Calculated properties

crystal & space group & system & theory & depth of the level below the bottom of the conduction band [eV] & strain energy of the distorted lattice [eV] \\
\hline
hexagonal silver hafnium fluoride (Ag2HfF6) & P-62m, hexagonal & small electron polaron & r²SCAN & 1.15 & 1.15 \\